Compound & Space group & System & Theory & Remark & ¹⁷⁷Hf isotropic hyperfine parameter a$_{iso}$ [MHz] & Dipolar ¹⁷⁷Hf hyperfine coupling constant T (A∥ = a$_{iso}$ + 2T) [MHz] \\
\hline
monoclinic HfO2 & P21/c & In on Hf's site next to interstitial Cu, charge -1, spin 1/2, about C1 symmetry, nucleus: Hf with 7 O at 2.07 to 2.28 Å and 1 Cu at 2.69 Å, 2.69 Å from the atom with the most spin & DD-PBE0 on HSE06 geometries & hardly checked against measurements for such a metal; this charge is never the stable one; the orbital term is left out, and may be large; the isotropic part lacks core polarization & 0.36 & 3.53 \\